With HSE, we obtain for SrNdCrO4 (I4mm) a birefringence at 193 nm from the HSE06 band structure of 0.314 and a n(193 nm, HSE06) of 2.78.

Calculations on Fe$_6$Ga$_2$B (P$\bar{6}$2m) with Meep, on r2SCAN yield a wire-grid PER at 365 nm of 27.6 dB and a WGP transmittance at 365 nm of 66 %.